Formula	Symmetry	Method	Remark	Result
Hg6SeSTe4	C222	Stillinger-Weber (force field)	without LO-TO splitting	highest phonon wavenumber at q = 0 (without LO–TO splitting) 319 1/cm
Cs2BiAsO4	C2	r2SCAN	-	m$_{e}$* 0.87 m_0